Al4Ir12SiZn7 (space group P-3m1, trigonal) was studied in DFT-r2SCAN, where its V/N equals 13.4 Å^3/atom.

The (1 0 0) face of GeS3Sn2 (space group Pnma, orthorhombic) (against: TiO2) was studied in r2SCAN+rVV10, where its ionization energy (IE) calculated with a semilocal XC functional equals 4.36 eV and its electron affinity Eea calculated with a semilocal XC functional equals 3.44 eV.

Within r2SCAN+D4, BNORa (space group R3c, rhombohedral) is found to have a magnetic moment of 0.00 μB per atom.

BaGe3Sr (space group Cmcm, orthorhombic) was studied in DFT-r2SCAN, where its shear modulus μ equals 20 GPa and its Young's modulus equals 51 GPa.

Within DFT-r2SCAN, VNiPt2 (space group P4/mmm) is found to have a heat of formation of -0.45 eV atom⁻¹.

Within a learned potential, on slabs that it relaxed and DFT didn't, C5SbTi6 (space group R3m, rhombohedral) is found to have an area-weighted surface energy of the Wulff shape (MLIP-relaxed slabs, no DFT relaxation) of 1.62 J m-2, a percentage area of the dominant form in the equilibrium habit, from slabs optimised with a machine-learned interatomic potential and not DFT of 55 %, an equilibrium morphology flatness from MLFF-optimised slabs without DFT re-optimisation of 1.75, a Wulff shape elongation (MLIP-relaxed slabs, no DFT relaxation) of 1 and an equilibrium morphology sphericity (slabs optimised by ML potential, not by DFT) of 0.81.

Ca2CdO3 (space group Immm) was studied in r2SCAN+rVV10, where its B0 equals 129 GPa.

Br5Cs2H2Mg2N (space group Amm2, orthorhombic) was studied in r2SCAN+rVV10, where its heat of formation equals -1.54 eV atom⁻¹.

Within DFT-r2SCAN, TcPt3 (space group Pm-3m) is found to have a mass density of 18.49 g cm⁻³, an E_hull (compound itself excluded from the hull) of 134 meV atom⁻¹, a cohesive energy of 5.87 eV atom⁻¹ and a total DOS at the Fermi energy of 0.87 per eV per atom.

hafnium selenite (space group Pa-3, cubic) was studied in r2SCAN+rVV10, where its mass density equals 4.88 g cm⁻³, its E_hull (compound itself excluded from the hull) equals 22 meV atom⁻¹ and its cohesive energy equals 5.06 eV atom⁻¹.

Within DFT-r2SCAN, BiO6ScSr2 (space group P21/c, monoclinic) is found to have a mass density of 6.31 g cm⁻³, an E_hull (compound itself excluded from the hull) of -57 meV atom⁻¹ and a cohesive energy of 5.37 eV atom⁻¹.

Within DFT-r2SCAN, Cu7Ni (space group Fm-3m, cubic) is found to have a heat of formation of 0.01 eV atom⁻¹.

The (0 0 1) face of Al6Cu6Y (space group Immm, orthorhombic) was studied in DFT-r2SCAN, where its molecular NH3 adsorption energy (DFT, r2SCAN) equals -1.22 eV.

Within DFT-r2SCAN, AlCW2 (space group P63/mmc, hexagonal) is found to have a heat of formation of 0.10 eV atom⁻¹.

Within DFT-r2SCAN, BaCa10Cu6Hf16SeTe12Y2 (space group P4/mmm, tetragonal) is found to have a heat of formation of -1.04 eV atom⁻¹.

RbNiO2 (space group C2/m) was studied in r2SCAN+U, where its heat of formation equals -1.23 eV atom⁻¹.

Within derived from the filling of voids (a learned potential's choice of filling), BaK2O16P4V2 (space group P-1, triclinic) (element: Li) is found to have a Li insertion capacity of 75 mAh/g.

Hf5N8RbSc2 (space group P63/mmc, hexagonal) was studied in DFT-r2SCAN, where its V/N equals 12.6 Å^3/atom.

InRe3S8W3 (space group R3, rhombohedral) was studied in r2SCAN+rVV10, where its heat of formation equals -0.60 eV atom⁻¹.

Within DFT-r2SCAN, a dilute U impurity in cubic niobium(IV) carbide is found to have a ΔH_sol(U on Nb site) of -0.88 eV, a Nb-site substitutional solution enthalpy of U at solute saturation of 0.02 eV, a change in supercell volume on replacing one niobium atom with uranium of 7.8 Å3 and a binding energy between a vacancy and substitutional uranium on the niobium site of -0.42 eV.

Within DFT-HSE06, gallium orthoarsenate (space group Pnma, orthorhombic) is found to have a theoretical minimum direct band gap of 4.81 eV.

Within the study of doping limits (r2SCAN, against HSE06's band edges), As2B3P (space group Cc, monoclinic) is found to have an n-type doping limit below the conduction band minimum of -0.33 eV and a Fermi-level limit for hole doping, measured upward from the top of the valence band of -0.93 eV.

strontium cyanamide (space group R-3c, rhombohedral) (ISPIN = 1) was studied in DFT-r2SCAN, where its theoretical minimum direct band gap equals 2.87 eV.

As20CsSc24Te8 (space group P3m1, trigonal) was studied in DFT-r2SCAN, where its magnetic moment equals 0.00 μB per atom.